First-principles data

Crystal; Case; Method; Nearest-neighbor distance from the molecule's H to surface Ti [Å]; Δz of the precursor's Ru from the undisturbed layer's top heavy atom, positive above it [Å]; net Bader charge of the adsorbed molecule [e]
clean TiN(100); "bis(ethylcyclopentadienyl)ruthenium adsorbed on a full inhibitor layer of 2,2,6,6-tetramethyl-3,5-heptanedione (enol) (bound by Hthd → C11H19O2* + ½ H2; 1.7 per nm²), less one molecule per cell,, cell footprint 1.78 nm²"; r²SCAN+rVV10; 2.39; -0.8; -0.06